Simulation summary

HSE06@PBE gives monoclinic MgSnSi2O7 [#5] (shear strain of +1.12% between the [001] and [010] directions) a calculated smallest direct gap of 5.090 eV. PBE predicts that orthorhombic Pd3Nb2S8 [#55] has a volume of 21.5 Å³ per atom. HSE06@PBE gives rhombohedral BaHfO2F2 [#160] (at a pressure of 3 GPa) a calculated band gap of 6.45 eV. PET-OMat-S (machine-learned potential) predicts that RuIr3Sn4 [R3] has an elastic constant C44 of 53.09 GPa. PBE predicts that trigonal Tl2LiInCl6 [#164] has a volume of 28.8 Å³ per atom. PBE gives cubic Mn3Ga [#225] a magnetic moment of 0.01 μB per atom. In experiments on Mn3Ga (cubic D0_3, Fm-3m), the saturation moment per atom is 0.133 μB (film, 300 K, on V-buffered MgO, possible atomic disorder). LDA gives cubic Cu4Zn4AsP3 [#215] (ε_biax = +3% in the (001) plane) (remark: doubtful) an energy relative to the unstrained cell of 6.710 meV/atom. PBE+U predicts that monoclinic Sm2CoNiO6 [#14] has a volume of 11.3 Å³ per atom.